DFT results

- OH-terminated α-cristobalite SiO₂(101) bearing 4.9 single Si–OH groups per square nanometer, O atom (in C4H13N2OSn; bonded to H and Sn; accepting an H bond from O, donating an H bond to O) of the adsorbed product of the step O-Sn(NMe2)3* + H2O → O-Sn(NMe2)2(OH)* + HNMe2 (earlier: Sn(NMe2)4 binds at O-H and loses NMe2 as HNMe2), areal coverage of 0.61 per square nanometer: r²SCAN ΔSCF on r²SCAN+rVV10 geometries (remark: not checked against measurements; the product may have lower forms) E_B(O 1s) − E_B(O 1s of O bonded to 2 H in gas-phase H₂O) -2.16 eV, O 1s binding-energy shift excluding final-state relaxation, relative to O coordinated to 2 H in gaseous H₂O 0.74 eV, O 1s core-level shift minus its initial-state part, relative to O bonded to 2 H in gas-phase H₂O -2.90 eV
- a-GaZnO (Ga:Zn = 1:2), O atom (of a hydroxyl; neighbours Zn at 2.06 Å (which has 4 O), Zn at 2.21 Å (4 O), Zn at 2.30 Å (5 O); H at 0.973 Å; 0.97 Å from the defect) at interstitial H (charge +1; as a hydroxyl; nearest metals Zn at 2.5 Å, Zn at 2.5 Å, Zn at 2.7 Å, Zn at 2.9 Å and Zn at 3.2 Å): LAK ΔSCF on r²SCAN geometries (remark: a learned potential made the glass; includes a lasting rearrangement of the glass; without the cell's charged background, about 0.2 eV higher per unit of positive charge) O 1s XPS binding energy shift vs. the mean over O atoms in the defect-free film 1.16 eV
- a-InGaO (In:Ga = 2:1), O atom (of those within 4 Å) whose 1s level changes most at interstitial H (charge -1): HSE06 ΔSCF on r²SCAN geometries (remark: not checked against measurements; a learned potential made the glass; without the cell's charged background, about 0.2 eV higher per unit of positive charge; some sites include a lasting rearrangement of the glass; most sites probably have a lower form) ΔE_B(O 1s) relative to the O average in the defect-free film (mean of 8 sites) -0.43 eV, shift in O 1s core-electron binding energy (ΔCEBE) from the O average of the film without defects, minimum of 8 sites -0.91 eV, maximum ΔE_B(O 1s) over 8 sites, referenced to the mean for O in the defect-free film 0.07 eV
- c-In₂O₃, point defect Be_In, charge -1, on the In site with 6 O at 2.13 to 2.23 Å, atom: O with 3 In at 2.06 to 2.14 Å, 3.1 Å from the defect: r²SCAN ΔSCF (remark: such values missed their lab check) change in oxygen 1s binding energy from its perfect-crystal value -1.15 eV, initial-state contribution to the O 1s core-level shift relative to the perfect crystal -1.19 eV, final-state contribution to the O 1s core-level shift relative to the perfect crystal 0.04 eV
- amorphous InGaZnO4 (cooled at 270 K/ps), O atom (of a hydroxyl; neighbours Zn at 1.94 Å (which has 4 O), Ga at 2.13 Å (5 O), In at 2.39 Å (6 O); H at 0.991 Å; 0.99 Å from the defect) at interstitial H (charge -1; as a hydroxyl; nearest metals Zn at 2.1 Å, Ga at 2.3 Å, Ga at 2.5 Å, In at 2.9 Å and In at 3.2 Å): r²SCAN ΔSCF (remark: a learned potential made the glass; metals trap two of the electrons, and in HSE06 such forms are almost never as stable as charge +1; includes a lasting rearrangement of the glass; without the cell's charged background, about 0.2 eV higher per unit of positive charge) O 1s XPS binding energy shift vs. the mean over O atoms in the defect-free film 1.23 eV
- SiO₂ layer on the (111) surface of silicon, O atom (bonded to 2 Si at 1.61 to 1.65 Å with an angle of 152°; 4.2 Å from the defect's centre; 0.9 Å into the amorphous SiO2 from the interface) at interstitial H (charge -1; 0.6 Å into the amorphous SiO2 from the interface) in a stack: HSE06 ΔSCF (remark: atoms' shifts narrowly missed their lab check; one small model of the interface; a lower structure may be missing) ΔBE (O 1s, same atom, with defect minus without) -0.38 eV
- amorphous In-Ga-Zn-O (In:Ga:Zn = 1:1:4), O atom (of a hydroxyl; neighbours Zn at 2.20 Å (which has 6 O), In at 2.22 Å (5 O), Zn at 2.30 Å (4 O), In at 2.53 Å (5 O); H at 0.984 Å; 0.98 Å from the defect) at interstitial H (charge -1; as a hydroxyl; nearest metals Zn at 2.2 Å, Zn at 2.7 Å, In at 2.7 Å, Zn at 2.7 Å and Zn at 2.8 Å): HSE06 ΔSCF on r²SCAN geometries (remark: a learned potential made the glass; it may ionize in a larger cell; metals trap two of the electrons, and in HSE06 such forms are almost never as stable as charge +1; without the cell's charged background, about 0.2 eV higher per unit of positive charge) O 1s XPS binding energy shift vs. the mean over O atoms in the defect-free film 0.62 eV
- alpha-Al2O3 (R-3c), Li on Al's site, charge -2, atom: O with 3 Al at 1.79 to 1.87 Å and 1 Li at 1.92 Å, 1.9 Å from the defect: PBEsol ΔSCF on r²SCAN geometries (remark: such values missed their lab check) change in oxygen 1s binding energy from its perfect-crystal value -1.62 eV
- HfO₂/SiO₂ bilayer on (001) silicon, O atom (bonded to 2 Si at 1.61 to 1.64 Å with an angle of 140°; 3.5 Å from the defect's centre; 0.8 Å into the amorphous SiO2 from the Si/SiO2 interface at the channel's lower face) at a Si dangling bond (backed by three Si) (charge 0; spin moment 1 μB; 0.7 Å into the Si from the Si/SiO2 interface at the channel's lower face) in a stack: HSE06 ΔSCF (remark: atoms' shifts narrowly missed their lab check; one small model of the interface; the mean of any spin-split line) ΔE_B(O 1s) relative to the average inside the defect-free amorphous SiO₂ on the upper channel surface -0.78 eV
- amorphous In-Ga-Zn-O (In:Ga:Zn = 3:1:2), O atom (neighbours Ga at 1.84 Å (which has 5 O), In at 2.07 Å (4 O), In at 2.15 Å (6 O); 3.86 Å from the defect) at interstitial H (charge -1; as H on metal; nearest metals Zn at 1.7 Å, In at 1.9 Å, In at 2.8 Å, Zn at 3.0 Å and Zn at 3.2 Å): HSE06 ΔSCF on r²SCAN geometries (remark: not checked against measurements; a learned potential made the glass; usually not the lowest form at this charge; includes a lasting rearrangement of the glass; without the cell's charged background, about 0.2 eV higher per unit of positive charge) O 1s XPS binding energy shift vs. the mean over O atoms in the defect-free film -0.04 eV
- amorphous In-Zn oxide (In:Zn = 1:5), O atom (neighbours Zn at 2.00 Å (which has 4 O), Zn at 2.00 Å (3 O), Zn at 2.03 Å (4 O), In at 2.19 Å (6 O); 2.61 Å from the defect) at interstitial H (charge -1; as H on metal; nearest metals Zn at 1.7 Å, Zn at 1.7 Å, In at 2.7 Å, In at 3.0 Å and Zn at 3.0 Å): HSE06 ΔSCF on r²SCAN geometries (remark: not checked against measurements; a learned potential made the glass; usually not the lowest form at this charge; without the cell's charged background, about 0.2 eV higher per unit of positive charge) O 1s XPS binding energy shift vs. the mean over O atoms in the defect-free film -0.26 eV
- a-GaZnO (Ga:Zn = 1:5), O atom (neighbours Zn at 1.92 Å (which has 3 O), Zn at 1.95 Å (4 O), Zn at 2.01 Å (4 O), Zn at 2.20 Å (4 O)), quenched sample no. 2, free of defects: HSE06 ΔSCF on r²SCAN geometries (remark: not checked against measurements; a learned potential made the glass) O 1s XPS binding energy shift vs. the mean over O atoms in the defect-free film 0.32 eV